Calculated properties

Calculations on cubic GaFe3N [Pm-3m] with PBEsol yield a VRH Poisson's ratio of 0.268, a longitudinal sound speed in the polycrystalline material of 7.590 km s⁻¹, a transverse sound velocity vt of the polycrystalline aggregate of 4.270 km s⁻¹ and a Debye temperature from elastic wave velocities of 656.9 K. Calculations on rhombohedral MoCu2Br6 [R-3] (-2.4% biaxial strain in the (0001) plane) with LDA yield a density of states within about 0.2 eV of the Fermi energy of 0.467 states/eV per atom, a spin polarization ratio near the Fermi energy of 99.63 % and a largest local magnetic moment (spin contribution) of 2.035 μB. Calculations on cubic Al7Cu [Fm-3m] with PBEsol+SOC yield a density of states within about 0.2 eV of the Fermi energy of 0.309 states/eV per atom. Calculations on monoclinic SnHf2S4Se2 [Cm] with rVV10 (remark: doubtful) yield an average electron effective mass of 0.71 m₀. With PET-OMat-S (machine-learned potential), we obtain for orthorhombic OsMn5V4 [Cmmm] a transverse sound velocity vt of the polycrystalline aggregate of 3.352 km s⁻¹ and a Debye temperature from elastic wave velocities of 482.4 K. Calculations on tetragonal ZnLiBa4 [P4/mmm] with PBEsol (remark: without LO-TO splitting) yield a highest phonon wavenumber at q = 0 (without LO–TO splitting) of 238 cm^-1. With PBEsol, we obtain for tetragonal CuLa2CaSr [P4/mmm] (remark: without LO-TO splitting) a highest phonon wavenumber at q = 0 (without LO–TO splitting) of 208 cm^-1. With HSE06, we obtain for orthorhombic Pt3PdTi2Zr2Si4 [Fmm2] a density of 8.468 g/cm3, an avg. NN distance rNN of 2.559 angstrom, a length of lattice vector a of 8.428 angstrom, a lattice parameter b of 8.438 angstrom, a unit-cell edge length c of 11.94 angstrom and an avg. distance from Pt to its 8 NNs of 2.585 angstrom.